Computed values

At the HSE06 (relaxed in HSE06) level, substitutional F on the O site in amorphous In-Ga-O (In:Ga = 1:2) (O site, d(Ga–O) = 1.94, 1.97 Å and d(In–O) = 2.19 Å in the defect-free cell) (remark: a learned potential made the glass; not checked against measurements; one site in one model) shows a Fermi level, counted upwards from the conduction band minimum, at which the ion takes two electrons and parts into a neutral O vacancy and a distant ion (charge +1) of 0.86 eV. According to DFT-r2SCAN, Cl on O's site in amorphous InGaZnO4 (at an O site originally bonded to Zn at 1.91 Å, In at 2.16 Å, In at 2.16 Å, In at 2.29 Å) (remark: a learned potential made the glass; not checked against measurements; one site in one model) has a Fermi level, counted upwards from the conduction band minimum, at which the ion takes two electrons and parts into a neutral O vacancy and a distant ion (charge +1) of 0.63 eV. At the HISS level, fluorine substituting for oxygen in amorphous indium gallium zinc oxide (In:Ga:Zn = 2:1:3) (O site originally coordinated by two Zn at 1.98 and 2.02 Å and two In at 2.07 and 2.23 Å) (remark: a learned potential made the glass; not checked against measurements; one site in one model) shows a Fermi level, counted upwards from the conduction band minimum, at which the ion takes two electrons and parts into a neutral O vacancy and a distant ion (charge +1) of 0.03 eV. At the HSE06 (relaxed in HSE06) level, fluorine substituting for oxygen in amorphous indium gallium zinc oxide (In:Ga:Zn = 2:1:1) (O site with d(O–Ga) = 1.84 Å, d(O–Zn) = 1.86 Å, d(O–In) = 2.14 Å in the defect-free cell) (remark: a learned potential made the glass; not checked against measurements; one site in one model; includes a lasting rearrangement of the glass) shows a Fermi level, counted upwards from the conduction band minimum, at which the ion takes two electrons and parts into a neutral O vacancy and a distant ion (charge +1) of 0.73 eV. At the HSE06 (relaxed in HSE06) level, substitutional F on the O site in amorphous In-Zn-O (In:Zn = 5:1) (O site, original bond lengths 1.90 Å (Zn), 2.09 Å (In), 2.22 Å (In)) (remark: a learned potential made the glass; not checked against measurements; one site in one model) shows a Fermi level, counted upwards from the conduction band minimum, at which the ion takes two electrons and parts into a neutral O vacancy and a distant ion (charge +1) of 1.77 eV. According to DFT-HSE06, substitutional F on the O site in amorphous Ga-Zn-O (Ga:Zn = 1:5) (in place of an O atom that was bonded to four Zn atoms at 1.90, 1.95, 1.99 and 2.06 Å) (remark: a learned potential made the glass; not checked against measurements; one site in one model) has a Fermi level, counted upwards from the conduction band minimum, at which the ion takes two electrons and parts into a neutral O vacancy and a distant ion (charge +1) of 0.16 eV. According to HISS, substitutional F on the O site in amorphous In-Zn-O (In:Zn = 1:5) (site: O, original first shell: 3 Zn at 2.02/2.04/2.05 Å + 1 In at 2.30 Å) (remark: a learned potential made the glass; not checked against measurements; one site in one model) has a Fermi level, counted upwards from the conduction band minimum, at which the ion takes two electrons and parts into a neutral O vacancy and a distant ion (charge +1) of 0.29 eV. According to DFT-r2SCAN, F on O's site in amorphous In-Ga-Zn oxide (In:Ga:Zn = 1:1:2) (at an O site originally bonded to Zn at 1.97 Å, In at 2.12 Å, In at 2.17 Å, In at 2.30 Å) (remark: a learned potential made the glass; not checked against measurements; one site in one model) has a Fermi level, counted upwards from the conduction band minimum, at which the ion takes two electrons and parts into a neutral O vacancy and a distant ion (charge +1) of 0.44 eV. According to DFT-HSE06, F on O's site in amorphous Ga-Zn oxide (Ga:Zn = 1:1) (at an O site originally bonded to Ga at 1.85 Å, Ga at 1.89 Å, Zn at 2.12 Å, Zn at 2.25 Å) (remark: a learned potential made the glass; not checked against measurements; one site in one model) has a Fermi level, counted upwards from the conduction band minimum, at which the ion takes two electrons and parts into a neutral O vacancy and a distant ion (charge +1) of 0.23 eV. According to HISS, fluorine substituting for oxygen in amorphous indium gallium zinc oxide (In:Ga:Zn = 3:1:2) (first coordination shell of the O site before defect formation: Ga 1.85 Å, Zn 2.02 Å, Zn 2.05 Å, In 2.11 Å) (remark: a learned potential made the glass; not checked against measurements; one site in one model) has a Fermi level, counted upwards from the conduction band minimum, at which the ion takes two electrons and parts into a neutral O vacancy and a distant ion (charge +1) of 0.29 eV. At the DFT-r2SCAN level, fluorine substituting for oxygen in amorphous indium gallium zinc oxide (In:Ga:Zn = 2:1:2) (O site originally coordinated by two Zn at 1.93 and 1.93 Å and two In at 2.16 and 2.22 Å) (remark: a learned potential made the glass; not checked against measurements; one site in one model) shows a Fermi level, counted upwards from the conduction band minimum, at which the ion takes two electrons and parts into a neutral O vacancy and a distant ion (charge +1) of 1.08 eV. At the DD-PBE0 level, fluorine substituting for oxygen in amorphous indium gallium zinc oxide (In:Ga:Zn = 2:3:1) (O site originally coordinated by two Ga at 1.86 and 2.06 Å and two In at 2.20 and 2.23 Å) (remark: a learned potential made the glass; not checked against measurements; one site in one model) shows a Fermi level, counted upwards from the conduction band minimum, at which the ion takes two electrons and parts into a neutral O vacancy and a distant ion (charge +1) of -0.11 eV. At the DFT-r2SCAN level, fluorine substituting for oxygen in amorphous Ga₂O₃ (at the oxygen site whose three bonds to gallium measured 1.86, 1.86 and 1.91 Å before defect formation) (remark: a learned potential made the glass; not checked against measurements; one site in one model) shows a Fermi level, counted upwards from the conduction band minimum, at which the ion takes two electrons and parts into a neutral O vacancy and a distant ion (charge +1) of 0.02 eV. According to DFT-HSE06, F on O's site in amorphous In-Ga-Zn oxide (In:Ga:Zn = 1:3:6) (mean over sites) (remark: a learned potential made the glass; not checked against measurements; some of the neutral vacancies are shallow in r2SCAN, and may ionise in a larger cell) has a Fermi level, counted upwards from the conduction band minimum, at which the ion takes two electrons and parts into a neutral O vacancy and a distant ion (charge +1) of 0.31 eV.